When interstitial O near the interface of SiO2 on the polar faces of 4H-SiC (3.1 Å into the amorphous SiO2 from interface 1, the Si face, (0001), of 4H-SiC against SiO2, bonded to 1 O + 1 Si at charge 0, bonded to 2 Si at charge -2) is calculated with DFT-HSE06 (remark: one site in one model; this method missed its lab check), the transition level above valence band of 4H-SiC (0/-2) is 1.40 eV, the transition level below conduction band of 4H-SiC (0/-2) is 1.73 eV, the transition level above valence band of amorphous SiO2 (0/-2) is 3.70 eV and the transition level below conduction band of amorphous SiO2 (0/-2) is 3.78 eV.